{"formula": "KCuMoN2", "sg": "P-4m2", "case": "-0.5% uniaxial strain along [100]", "xc": "GGA-PBE", "calculated bandgap energy [eV]": 0.00}
{"formula": "Al1 In2 Sb3", "sg": "I4̄m2", "xc": "HSE06@PBE", "calculated bandgap energy [eV]": 0.83}
{"formula": "InAlSb2", "sg": "P3m1", "xc": "GW (G0W0@LDA)", "calculated bandgap energy [eV]": 0.80}
{"formula": "ordered MoSe₀.₅Te₁.₅", "sg": "P3m1", "xc": "PBE0", "calculated bandgap energy [eV]": 1.70}
{"formula": "C3 Cr2 Nb2", "sg": "I4/mmm", "xc": "r²SCAN", "calculated bandgap energy [eV]": 0.00}
{"formula": "skutterudite YOs₄P₁₂", "xc": "GGA-PBE", "calculated bandgap energy [eV]": 0.00, "expt.": "band gap 0 eV (filled skutterudite, a metal, no gap)"}
{"formula": "In4Al2P3Sb3", "sg": "P3m1", "case": "+0.75% uniaxial strain along [0001]", "xc": "GGA-PBE", "calculated bandgap energy [eV]": 0.00}
{"formula": "HfZr3O8", "sg": "P-42m", "case": "-3% biaxial strain in the (110) plane", "xc": "HSE", "calculated bandgap energy [eV]": 5.68}
{"formula": "Pb3 S6 Sn2 Zn1", "sg": "P4mm", "xc": "HSEsol", "calculated bandgap energy [eV]": 0.58}
{"formula": "ZB InP", "xc": "r2SCAN0", "calculated bandgap energy [eV]": 2.38, "expt.": "band gap 1.3 eV (sphalerite)"}
{"formula": "In3 K1 P4 Sr1", "sg": "P4̄3m", "xc": "HSE06@PBE", "calculated bandgap energy [eV]": 0.92}
{"formula": "ZrTaNbVC4", "sg": "R3m", "case": "+3% biaxial strain in the (0001) plane", "xc": "r2SCAN+D3(BJ)-ATM+SOC", "calculated bandgap energy [eV]": 0.00}
{"formula": "C5 Si1", "sg": "P3m1", "xc": "GGA-PBEsol", "calculated bandgap energy [eV]": 1.04}
{"formula": "Ba1 O8 Sr1 W2", "sg": "I4̄", "case": "(001) plane strained biaxially by +2.25%, remaining dimensions unchanged", "xc": "HSE", "calculated bandgap energy [eV]": 5.92}
{"formula": "Sb2Se3", "sg": "Pnma", "case": "+3% uniaxial strain along [010], other dimensions held", "xc": "HSE06@PBE", "calculated bandgap energy [eV]": 1.16, "expt.": "unstrained Sb2Se3 (orthorhombic, Pnma): band gap 1.2 eV (0 K, approximate)"}
{"formula": "ordered Sc₀.₅Ga₀.₅N", "sg": "C2", "case": "using the ScInN₂ cell parameters", "xc": "GGA-PBE", "calculated bandgap energy [eV]": 1.14}
{"formula": "Al1 Ga1 In1 N3", "sg": "P3m1", "xc": "GW (G0W0@PBE)", "calculated bandgap energy [eV]": 2.07}
{"formula": "MoSTe", "sg": "Cm", "case": "+4.5% uniaxial strain along [001], other dimensions held", "xc": "DFT-LDA", "calculated bandgap energy [eV]": 0.40}
{"formula": "S", "sg": "P3121", "xc": "B3PW91", "calculated bandgap energy [eV]": 3.96, "expt.": "S (Fddd): band gap 2.5 eV"}
{"formula": "Ni2In-type MnPtGa", "case": "magnetic ordering: ferromagnetic", "xc": "GGA-PBEsol", "calculated bandgap energy [eV]": 0.00}
{"formula": "Al1 N2 Y1", "sg": "R3̄m", "xc": "r²SCAN", "calculated bandgap energy [eV]": 1.12}
{"formula": "Pb2TiSnO6", "sg": "Pmm2", "xc": "DFT-LDA", "calculated bandgap energy [eV]": 1.94}
{"formula": "Na3ScI6", "sg": "Fm-3m", "xc": "HSE", "calculated bandgap energy [eV]": 3.32}
{"formula": "ordered WS₁.₅Te₀.₅", "sg": "P3̄m1", "case": "P3m1 chemical order, 5% hetero-pairs", "xc": "HSE", "calculated bandgap energy [eV]": 0.71}